Simulation summary

When AlTiW2 (Fm-3m, #225) is calculated with DFT (PBE), the average volume per atom is 15.7 A^3/atom.
When MoS2TaTe2 (P-6m2, #187) (+1.6% uniaxial strain along [0001], other dimensions held) is calculated with vdW-DF-cx, the average DOS within approximately ±0.2 eV of the Fermi level is 0.761 states/eV per atom, the E(ε) − E(0) is 0.909 meV per atom and the longitudinal stress in uniaxial tension (+) or compression (−) is 0.881 GPa.
We ran SevenNet-l3i5 (machine-learned potential) on BaCuO3Sr (Imm2, #44) and found that its Voigt–Reuss–Hill shear modulus is 45.43 GPa and its E_VRH is 116.3 GPa.
We ran PET-OMat-S (machine-learned potential) on Hf2N3Nb2 (R3m, #160) and found that its formation energy per atom is -1.10 eV per atom.